Compound & Space group & Method & Density of states within about 0.4 eV of the Fermi level [states/eV per atom] \\
\hline
Zr8IrPt15Ag8 & I-4m2 & PBEsol & 0.364 \\